monoclinic hafnium(IV) oxide, In(Hf)-Ta(Hf), charge -1, spin 1/2, about C1 symmetry, nucleus: Hf with 7 O at 2.04 to 2.24 Å, 3.41 Å from the atom with the most spin
functional: DFT-HSE06
remark: hardly checked against measurements for such a metal; the isotropic part lacks core polarization
¹⁷⁷Hf isotropic hyperfine parameter a_iso: 23.4 MHz
¹⁷⁷Hf dipolar HFC A_dip (A∥ = A_iso + 2A_dip): -0.47 MHz